Calculated properties

We ran hybrid DFT (HSE06) on In_P near the Al$_{2}$O$_{3}$/InP(001) interface with In termination of the InP (7.8 Å into the InP from interface 2, the lower cation-terminated (001) face of InP against Al2O3, at a site bonded to 4 In) (remark: one site in one model; this method missed its lab check) and found that its isotropic 115In hyperfine parameter at the most spin-polarized atom in charge state +2 is -219.9 MHz.